Computed values

anatase TiO₂(001) hydroxylated to 4.7 terminal OH groups/nm², surface O atom (bonded to H and Ti, and to Hf of the adsorbate; 0.5 Å above the adsorbate-free surface's top heavy atom) beside intact adsorbed HfI4, adsorbate coverage of 0.78 per nm²
functional: PBEsol ΔSCF on r²SCAN+rVV10 geometries
remark: its lab check passed, but had no case like this; the real surface's full reconstruction is left out
O 1s core-level binding energy (CLBE, from the surface's pre-adsorption vacuum level, aligned to one measured peak): 537.47 eV
XPS chemical shift of O 1s from the substrate component: 1.78 eV

hydroxylated hexagonal La2O3(0001), with 10.0 OH per nm², surface O atom (bonded to 3 La, and to Al of the adsorbate; 0.3 Å below the adsorbate-free surface's top heavy atom) beside the adsorbed product of the step O-AlCl2* + H2O → O-AlCl(OH)* + HCl (earlier: AlCl3 monomer binds at O-H and loses Cl as HCl), coverage 0.83 per nm²
functional: PBEsol ΔSCF on r²SCAN+rVV10 geometries
remark: its lab check passed, but had no case like this; one of several forms of this termination; the surface is metastable, as it has a lower form; the product may have lower forms; a little less sure, as it converged slowly
O 1s core-level binding energy (CLBE, from the surface's pre-adsorption vacuum level, aligned to one measured peak): 532.99 eV

bare monoclinic HfO2(-111), O atom (bonded to H and C, and to Hf of the surface; donating an H bond to O) of intact adsorbed CF3COOH, coverage 0.76 per nm²
functional: r²SCAN ΔSCF on r²SCAN+rVV10 geometries
remark: its lab check passed, but had no case like this; at best metastable, as a reacted form is lower; a bond of the surface opens
O 1s core-level binding energy (CLBE, from the surface's pre-adsorption vacuum level, aligned to one measured peak): 538.07 eV
XPS chemical shift of O 1s from the substrate component: 2.59 eV
initial-state component of the O 1s binding energy shift with respect to the substrate line: 1.45 eV
ΔBE_final(O 1s) vs. substrate peak: 1.14 eV

fluorinated wurtzite ZnO(101̄0) slab, 11.9 F per nm², surface O atom (bonded to 3 Zn; 2.7 Å below the adsorbate-free surface's top heavy atom) beside reacted GaMe3 (split into C2H6Ga (on F and O) and CH3 (on Zn)), adsorbate coverage of 0.75 per nm²
functional: HSE06 ΔSCF on r²SCAN+rVV10 geometries
remark: its lab check passed, but had no case like this; the surface is metastable, as it has a lower form; other products may be lower
O 1s core-level binding energy (CLBE, from the surface's pre-adsorption vacuum level, aligned to one measured peak): 536.15 eV
XPS chemical shift of O 1s from the substrate component: -1.10 eV

adsorbate-free Pt(111), O atom (in CO; bonded to C) of the adsorbed product of the step CCTBA → CO* + C11H10Co2O5* (CCTBA dissociates at its Co-C bond), adsorbate coverage of 0.94 per nm²
functional: RPBE ΔSCF on r²SCAN+rVV10 geometries
remark: its lab check passed, but had no case like this; the program warned about the relaxation's electronic state; the product may have lower forms
O 1s binding energy (referenced to the Fermi level, calibrated to one measured line): 530.38 eV

bare Rh(111), O atom (in C5H7CuO2; bonded to C and Cu; one of 2 alike) of the adsorbed product of the step Cu(acac)2 → Cu(acac)* + acac*, coverage 1.01 per nm²
functional: PBEsol ΔSCF on r²SCAN+rVV10 geometries
remark: its lab check passed, but had no case like this; the product may have lower forms
O 1s binding energy (referenced to the Fermi level, calibrated to one measured line): 530.95 eV

amorphous Al₂O₃ sandwiched between TiN(001) electrodes with 5.2 additional O atoms/nm², O atom (bonded to 1 Ti at 1.85 Å and 2 Al at 1.98 to 2.00 Å; bonded to the added Ti; 3.9 Å into the amorphous Al2O3 from the electrode's outer plane) at Ti on Al's site (2.2 Å into the amorphous Al2O3 from the electrode's outer plane) in a stack
functional: r²SCAN ΔSCF
remark: atoms' shifts narrowly missed their lab check; one small model of the interface; the stack has a lower, rebuilt form; the oxide's binding energies are probably too high
O 1s BE (vs. EF, calibrated to one measured line): 530.24 eV

OH-terminated m-ZrO₂(1̄11) (4.5 bridging OH nm⁻²), surface O atom (bonded to 2 Zr; accepting an H bond from N; 0.4 Å below the adsorbate-free surface's top heavy atom) beside reacted Ta(NMe2)5 (turned into C10H31N5Ta (with H from the slab, on O)), adsorbate coverage of 0.75 per nm²
functional: r²SCAN ΔSCF on r²SCAN+rVV10 geometries
remark: its lab check passed, but had no case like this; other products may be lower
O 1s core-level binding energy (CLBE, from the surface's pre-adsorption vacuum level, aligned to one measured peak): 533.62 eV
XPS chemical shift of O 1s from the substrate component: -1.04 eV
initial-state component of the O 1s binding energy shift with respect to the substrate line: -0.92 eV
ΔBE_final(O 1s) vs. substrate peak: -0.12 eV

silanol-terminated SiO₂ (α-cristobalite, (101) face) with 4.9 single ≡Si–OH sites per nm², surface O atom (bonded to H and Si, and to Al of the adsorbate; donating an H bond to O; 0.1 Å below the adsorbate-free surface's top heavy atom) beside intact adsorbed AlEt2Cl, adsorbate coverage of 0.61 per nm²
functional: HSE06 ΔSCF on r²SCAN+rVV10 geometries
remark: its lab check passed, but had no case like this
O 1s core-level binding energy (CLBE, from the surface's pre-adsorption vacuum level, aligned to one measured peak): 539.54 eV
XPS chemical shift of O 1s from the substrate component: 1.59 eV

hydroxylated bixbyite In₂O₃(111) surface with 3.4 bridging OH groups per nm², surface O atom (bonded to 2 In, and to Hf of the adsorbate; 0.8 Å below the adsorbate-free surface's top heavy atom) beside reacted HfCl4 (split into Cl3Hf (on In and O) and Cl (on In)), adsorbate coverage of 0.56 per nm²
functional: HSE06 ΔSCF on r²SCAN+rVV10 geometries
remark: its lab check passed, but had no case like this; other products may be lower
O 1s core-level binding energy (CLBE, from the surface's pre-adsorption vacuum level, aligned to one measured peak): 534.33 eV
XPS chemical shift of O 1s from the substrate component: 0.50 eV

hydroxylated alpha-phase Al₂O₃ (0001) with 15.3 × 10¹⁴ bridging OH groups per cm², O atom (in C4H10AlO3; bonded to O and C; accepting an H bond from O) of the adsorbed product of the step O-AlEt2* + O3 → O-AlEt(CH2CH2-OOOH)* (earlier: AlEt3 monomer binds at O-H and loses Et as C2H6), adsorbate coverage of 0.73 per nm²
functional: r²SCAN ΔSCF on r²SCAN+rVV10 geometries
remark: its lab check passed, but had no case like this; the product may have lower forms; less sure, as electrons probably drifted into a level that the hole pulls down
O 1s core-level binding energy (CLBE, from the surface's pre-adsorption vacuum level, aligned to one measured peak): 537.97 eV
XPS chemical shift of O 1s from the substrate component: 3.73 eV
ΔBE_final(O 1s) vs. substrate peak: 0.06 eV

amorphous InGaZnO₄ surface at a coverage of 6.9 OH per nm², surface O atom (bonded to Ga and In, and to Sn of the adsorbate; 1.2 Å below the adsorbate-free surface's top heavy atom) beside the adsorbed product of the step O-SnMe3* + H2O → O-SnMe2(OH)* + CH4 (earlier: SnMe4 binds at O-H and loses Me as CH4), adsorbate coverage of 0.86 per nm²
functional: r²SCAN ΔSCF on r²SCAN+rVV10 geometries
remark: its lab check passed, but had no case like this; one small patch, and a learned potential made the glass; the surface is metastable, as it has a lower form; the product may have lower forms
O 1s core-level binding energy (CLBE, from the surface's pre-adsorption vacuum level, aligned to one measured peak): 535.86 eV
XPS chemical shift of O 1s from the substrate component: 1.31 eV
initial-state component of the O 1s binding energy shift with respect to the substrate line: 0.98 eV
ΔBE_final(O 1s) vs. substrate peak: 0.33 eV

TiN(111)/Hf₀.₅Zr₀.₅O₂/TiN(111) heterostructure with an orthorhombic Hf₀.₅Zr₀.₅O₂ layer, added O atom (bonded to 4 Ti at 1.90 to 2.01 Å; 2.6 Å into the electrode from the electrode's outer plane that the polarization points towards) at interstitial O (2.6 Å into the electrode from the electrode's outer plane that the polarization points towards) in a stack
functional: LAK ΔSCF on r²SCAN geometries
remark: atoms' shifts narrowly missed their lab check; one small model of the interface; a lower structure may be missing; the stack's own moments are left out
O 1s BE (vs. EF, calibrated to one measured line): 530.16 eV

AlN(0001) slab with a mixed top termination of 75% Al–OH and 25% Al–H₂O, surface O atom (bonded to 2 H and Al; donating an H bond to Cl, donating an H bond to O; level with the adsorbate-free surface's top heavy atom) beside intact adsorbed AlCl3, adsorbate coverage of 1.00 per nm²
functional: PBEsol ΔSCF on r²SCAN+rVV10 geometries
remark: its lab check passed, but had no case like this; the slab has an unscreened polarization field; the surface is metastable, as it has a lower form; the slab's own field lowers the top's lines by roughly 0.55 eV against the substrate's; a bond of the surface opens
O 1s core-level binding energy (CLBE, from the surface's pre-adsorption vacuum level, aligned to one measured peak): 537.66 eV

amorphous HfO2 between TaN(001) electrodes with 4.8 more O per nm², added O atom (bonded to 4 Ta at 1.99 to 2.07 Å; 3.2 Å into the electrode from the electrode's outer plane) at interstitial O (3.2 Å into the electrode from the electrode's outer plane) in a stack
functional: PBEsol ΔSCF on r²SCAN geometries
remark: atoms' shifts narrowly missed their lab check; one small model of the interface; the stack has a lower, rebuilt form; includes a wider rearrangement of the stack
O 1s BE (vs. EF, calibrated to one measured line): 531.72 eV

H/Si(110) (1 ML, one H on each top Si), O atom (bonded to Ru, and to Si of the surface; one of 2 alike) of intact adsorbed RuO4, adsorbate coverage of 0.80 per nm²
functional: PBEsol ΔSCF on r²SCAN+rVV10 geometries
remark: its lab check passed, but had no case like this; at best metastable, as a reacted form is lower; a bond of the surface opens; less sure, as electrons probably drifted into a level that the hole pulls down
O 1s core-level binding energy (CLBE, from the surface's pre-adsorption vacuum level, aligned to one measured peak): 535.90 eV

monoclinic HfO2(010) between Mo(110) electrodes with 5.6 more O per nm², O atom (bonded to 1 Al at 2.06 Å and 3 Hf at 2.08 to 2.23 Å; bonded to the added Al; 4.4 Å into the monoclinic HfO2(010) from the electrode's outer plane) at Al on Hf's site (3.3 Å into the monoclinic HfO2(010) from the electrode's outer plane) in a stack
functional: PBEsol ΔSCF on r²SCAN geometries
remark: atoms' shifts narrowly missed their lab check; one small model of the interface; atoms move off their sites; the oxide's binding energies are probably too high
O 1s BE (vs. EF, calibrated to one measured line): 531.28 eV

monoclinic ZrO2(010) between TiN(001) electrodes with 5.5 more O per nm², O atom (bonded to 2 Zr at 1.98 to 2.39 Å and 1 Ti at 1.99 Å; 2.7 Å from the defect's centre; 2.1 Å into the monoclinic ZrO2(010) from the electrode's outer plane) at Cl on N's site (in the electrode's outer plane) in a stack
functional: LAK ΔSCF on r²SCAN geometries
remark: atoms' shifts narrowly missed their lab check; one small model of the interface; the oxide's binding energies are probably too high
O 1s BE (vs. EF, calibrated to one measured line): 529.75 eV

beta-Ga₂O₃ (010) (clean surface), surface O atom (bonded to N of the adsorbate; 2.0 Å above the adsorbate-free surface's top heavy atom) beside reacted NF3 (split into NO (with O from the slab, with no bond to the surface) and 3 × F (on Ga)), adsorbate coverage of 0.73 per nm²
functional: r²SCAN ΔSCF on r²SCAN+rVV10 geometries
remark: its lab check passed, but had no case like this; the surface is metastable, as it has a lower form; other products may be lower; less sure, as electrons probably drifted into a level that the hole pulls down
O 1s core-level binding energy (CLBE, from the surface's pre-adsorption vacuum level, aligned to one measured peak): 541.08 eV
XPS chemical shift of O 1s from the substrate component: 4.74 eV
ΔBE_final(O 1s) vs. substrate peak: -0.23 eV

amorphous Ta₂O₅ surface at a coverage of 4.7 OH per nm², surface O atom (bonded to 2 Ta, and to Al of the adsorbate; 1.9 Å below the adsorbate-free surface's top heavy atom) beside the adsorbed product of the step O-H* + AlMe2Cl → O-AlMeCl* + CH4, adsorbate coverage of 0.79 per nm²
functional: PBEsol ΔSCF on r²SCAN+rVV10 geometries
remark: its lab check passed, but had no case like this; one small patch, and a learned potential made the glass; the surface is metastable, as it has a lower form; the product may have lower forms
O 1s core-level binding energy (CLBE, from the surface's pre-adsorption vacuum level, aligned to one measured peak): 535.33 eV
XPS chemical shift of O 1s from the substrate component: -0.01 eV

bare β-Si3N4(10-10), O atom (bonded to 2 H, and to Si of the surface) of intact adsorbed H2O, coverage 0.76 per nm²
functional: HSE06 ΔSCF on r²SCAN+rVV10 geometries
remark: its lab check passed, but had no case like this; less sure, as electrons probably drifted into a level that the hole pulls down
O 1s core-level binding energy (CLBE, from the surface's pre-adsorption vacuum level, aligned to one measured peak): 543.06 eV

bare zinc-blende ZnS(110), O atom (bonded to C, and to Zn of the surface) of intact adsorbed acetic acid, coverage 0.82 per nm²
functional: PBEsol ΔSCF on r²SCAN+rVV10 geometries
remark: its lab check passed, but had no case like this
O 1s core-level binding energy (CLBE, from the surface's pre-adsorption vacuum level, aligned to one measured peak): 538.06 eV

adsorbate-free Cu(111), O atom (bonded to H and O, and to Cu of the surface) of intact adsorbed HO2, adsorbate coverage of 1.14 per nm²
functional: RPBE ΔSCF on r²SCAN+rVV10 geometries
remark: at best metastable, as a reacted form is lower
O 1s binding energy (referenced to the Fermi level, calibrated to one measured line): 531.89 eV

(010)-oriented monoclinic HfO₂ between (110)-oriented tungsten electrodes with an additional 5.6 oxygen atoms per square nanometre, O atom (bonded to 3 Hf at 2.02 to 2.12 Å; 2.2 Å from the defect's centre; 3.8 Å into the monoclinic HfO2(010) from the electrode's outer plane) at an O vacancy (1.9 Å into the monoclinic HfO2(010) from the electrode's outer plane) in a stack
functional: LAK ΔSCF on r²SCAN geometries
remark: atoms' shifts narrowly missed their lab check; one small model of the interface; the oxide's binding energies are probably too high
O 1s BE (vs. EF, calibrated to one measured line): 530.62 eV

adsorbate-free Al(111), O atom (bonded to H and C, and to Al of the surface) of intact adsorbed hexafluoroacetylacetone (enol), adsorbate coverage of 0.91 per nm²
functional: PBEsol ΔSCF on r²SCAN+rVV10 geometries
remark: its lab check passed, but had no case like this
O 1s binding energy (referenced to the Fermi level, calibrated to one measured line): 533.85 eV

hydroxylated bixbyite Y₂O₃(111) surface with 3.1 bridging OH groups per nm², surface O atom (bonded to 3 Y, and to Zn of the adsorbate; 0.2 Å below the adsorbate-free surface's top heavy atom) beside the adsorbed product of the step O-H* + ZnEt2 → O-ZnEt* + C2H6, adsorbate coverage of 0.52 per nm²
functional: PBEsol ΔSCF on r²SCAN+rVV10 geometries
remark: its lab check passed, but had no case like this; the product may have lower forms
O 1s core-level binding energy (CLBE, from the surface's pre-adsorption vacuum level, aligned to one measured peak): 533.70 eV
XPS chemical shift of O 1s from the substrate component: 0.56 eV

adsorbate-free Ir(111), O atom (in C10H9Co2O4; bonded to C; O-C 1.14 Å; one of 2 alike) of reacted dicobalt hexacarbonyl tert-butylacetylene (split into C10H9Co2O4 (on Ir), 2 × CO (on Ir) and H (on Ir)), adsorbate coverage of 0.63 per nm²
functional: r²SCAN ΔSCF on r²SCAN+rVV10 geometries
remark: its lab check passed, but had no case like this; other products may be lower; a charge-transfer final state, so the main line may lie higher
O 1s binding energy (referenced to the Fermi level, calibrated to one measured line): 532.32 eV